TiWB2 (titanium tungsten boride) (Amm2) was studied in vdW-DF-cx, where its V/N equals 10.2 Å3/atom. Within r2SCAN+SOC, Ag2 S1 Sn1 Te2 (P3m1) is found to have an electronic density of states near the Fermi level (within about 0.2 eV) of 0.574 states/eV per atom. Within PBEsol, Y2HfGa5 (I4mm) is found to have a formation energy per atom of -0.57 eV per atom. NbRuIrCo (Pmmm) (at 4.5 GPa) was studied in LDA, where its electronic density of states near the Fermi level (within about 0.2 eV) equals 0.853 states/eV per atom and its mean magnitude of the group velocity on the Fermi surface equals 4.120 10⁵ m/s.